First-principles data

r²SCAN gives a rhenium substitutional on titanium in α-AuTi (1 in 16) an a-axis lattice constant of 3.325 Å, a c of 6.059 Å, an average bond length at the dopant site (14 nearest neighbors) of 2.976 Å and a relative change in mean atomic volume of -0.466 %.

r²SCAN gives chalcopyrite CuGaS2 in I-42d an a-axis lattice constant of 5.321 Å and a c of 10.50 Å. In experiments on it, a = 5.349, c = 10.47 Å (chalcopyrite).

r²SCAN gives AlNb₁₄Ti in P4/mmm an a-axis lattice constant of 6.601 Å and a c of 6.551 Å.

r²SCAN predicts that Ni substituting for Cu (3-fold site) in TiCu3O4 in Cm (1 in 9) has an a-axis lattice constant of 11.69 Å, a lattice parameter b of 2.973 Å, a c of 7.209 Å, an average bond length at the dopant site (3 nearest neighbors) of 1.862 Å and a relative change in mean atomic volume of -1.025 %.